First-principles data

## first intermediate in the aqueous cleavage of the Si-Si bond of SiF3-Si(SiH3)3 (a cluster model of silicon) by water, 3 further explicit waters, in pure water, associative path; at this point: adduct
B3LYP-D4/C-PCM results
Si(central)–Si(leaving) bond length: 2.348 Å
d(Si–O) of the new bond: 1.694 Å
angle of the new bond relative to the bond to the leaving group: 123 deg

## Heusler LuCu2In, monocrystalline with (111) top facet, current flow in the plane of that facet and normal to [10-1], zero surface specularity
r2SCAN + a Boltzmann size-effect model results
remark: not checked against measurements; its bulk resistivity comes from a calculation that missed its lab check
295 K resistivity of a 5 nm-thick film: 32.0 micro-ohm cm
295 K resistivity of a 10 nm-thick film: 22.8 micro-ohm cm
295 K resistivity of a 20 nm-thick film: 18.1 micro-ohm cm

## Ni(111) with adsorbed H2
detailed balance with unit sticking on rev-vdW-DF2 results
remark: this method missed its lab check on binding energies
log₁₀ of the desorption rate coefficient in s⁻¹ at 200 °C: 11.8
log₁₀ of the desorption rate coefficient in s⁻¹ at 300 °C: 12.2
log₁₀ of the desorption rate coefficient in s⁻¹ at 400 °C: 12.4

## NH3 adsorbed on Si-terminated TiSi(210) (axes b < c < a)
rev-vdW-DF2 results
ΔE_ZPE,ads: 0.1 eV
Bader charge on the adsorbate (net): 0.05 e
ΔΦ (after minus before adsorption) at one adsorbate per 0.97 nm²: -0.86 eV
maximum harmonic vibrational wavenumber of the adsorbate: 3459 1/cm